Simulation summary

Formula, Theory, Result
ClSi–Si(PH2) dimer structure (ε = +1%), PBE, combined strain and steric hindrance energy -0.02 eV per dimer
surface with HO–Si(NH)–S–Si–OH dimers under +0.5% strain, PBE, combined strain and steric hindrance energy 0.84 eV per dimer
H3CO–Si–Si(NH)–H surface dimer under +1.5% strain, PBE, combined strain and steric hindrance energy 1.19 eV per dimer; ionization energy E_I 3.77 eV
oxygen-bridged silicon dimer capped with chlorine on the left and hydrogen on the right, PBE, combined strain and steric hindrance energy 0.13 eV per dimer
HSi–Si(CH3) dimer structure (ε = −0.5%), PBE, combined strain and steric hindrance energy 0.09 eV per dimer; ionization energy E_I 4.06 eV
H–Si–O–Si(CH2)(NH)–OCH3 dimer structure, PBE, combined strain and steric hindrance energy 2.05 eV per dimer; ionization energy E_I 3.96 eV
Si–Si dimer doubly occupied by chlorine (one atom on each side) under an applied strain of +1.5%, PBE, combined strain and steric hindrance energy 0.11 eV per dimer; ionization energy E_I 5.61 eV
H–Si–O–Si(O)(O)–OCH3 dimers, PBE, combined strain and steric hindrance energy 0.31 eV per dimer; ionization energy E_I 4.14 eV